First-principles data

## Sr4IrO6 (R-3c)
r2SCAN results
calculated Eg: 0.00 eV

## FrHPo (Amm2), (010) surface, 9.4 Å film
r2SCAN results
separation of the film's two opposite outermost atomic planes: 6.547 angstrom
minimum atomic pair distance r_min: 0.753 angstrom